Computed values

At the LAK on r2SCAN+rVV10 geometries level, 2H-MoTe2 (P63/mmc) substitutionally doped with carbon to 5.4×10²⁰ cm⁻³ (2.08% of the tellurium sites) (layered bulk, neutral dopants in a periodic supercell, undoped r2SCAN+rVV10 lattice parameters, without SOC) (remark: not checked against measurements) shows a computed center of gravity of the in-gap impurity band relative to the valence-band maximum of 0.83 eV, a computed minimum energy E_min of the impurity-derived gap states (vs. VBM) of 0.79 eV, a computed energy above the VBM of the top of the impurity band in the bandgap of 0.90 eV, a fractional occupation of the impurity band in the band gap of 0.0 %, a C site-projected character of the impurity band (IB) within the bandgap of 9 % and a contribution of the atoms neighboring C to the in-gap impurity band of 11 %.